DFT results

[Co(OH)₄(H₂O)₂]⁻ in aqueous solution, octahedral coordination, spin singlet | ωB97M-V/SMD//B3LYP-D4 with no outer waters | smallest Wiberg bond order among the Co–OH bonds: 0.41 | highest WBI among the Co–OH bonds: 0.52 | Co–OH2 Wiberg bond index: 0.21